First-principles data

formula & space group & case & method & result \\
\hline
Mg$_{3}$H$_{4}$O$_{5}$ & No. 164 & uniaxial strain ε = +0.8% along [1$\bar{1}$00] & MACE-MPA-0+D3(BJ) (machine-learned potential) & strain energy 0.303 meV atom⁻¹; σ$_{uniaxial}$ (tensile > 0) 1.452 GPa \\
β-PbF$_{2}$ & - & (001) in-plane biaxial strain of +1.2% & PET-OMAD-S (machine-learned potential) & strain energy 1.399 meV atom⁻¹; mean in-plane normal stress in the tension-positive convention 1.081 GPa \\
BiSbSeTe$_{2}$ & No. 160 & uniaxial strain ε = +2.4% along [0001] & PET-MAD-S 1.6+D3(BJ) (machine-learned potential) & strain energy 1.078 meV atom⁻¹; σ$_{uniaxial}$ (tensile > 0) 0.425 GPa \\
Ga$_{2}$TeSe & No. 187 & [11$\bar{2}$0] axis strained by -2.4%, remaining dimensions unchanged & SevenNet-0+D3(BJ) (machine-learned potential) & strain energy 3.091 meV atom⁻¹; σ$_{uniaxial}$ (tensile > 0) -1.564 GPa \\
Li2IrReO6 & R3 & +1% biaxial strain in the (0001) plane & SevenNet-0 (machine-learned potential) & strain energy 1.100 meV atom⁻¹; mean in-plane normal stress in the tension-positive convention 1.705 GPa \\
Co$_{2}$PtNiGe$_{8}$ & No. 12 & (001) in-plane biaxial strain of +0.8% & PET-OMat-S (machine-learned potential) & strain energy 0.645 meV atom⁻¹; mean in-plane normal stress in the tension-positive convention 0.872 GPa \\
RuNiAl2 & P4/mmm & -1% uniaxial strain along [100] & PET-OMat-S (machine-learned potential) & strain energy 0.815 meV atom⁻¹; σ$_{uniaxial}$ (tensile > 0) -1.996 GPa \\
Ba$_{2}$PCl & No. 166 & (10$\bar{1}$0) in-plane biaxial strain of +1.5% & AM05 & strain energy 2.578 meV atom⁻¹; mean in-plane normal stress in the tension-positive convention 0.762 GPa \\